Computed values

Task: estimate the DFT (PBEsol) result for zinc-blende AlP (space group F-43m) (uniaxial strain ∥ [001]: +0.8%).
Answer: electron effective mass 0.32 electron masses